{"compound": "Mn2FeCoAl2", "space_group": "P4mm, No. 99", "method": "MACE-MPA-0 (machine-learned potential)", "Debye temperature from elastic constants [K]": 535.5}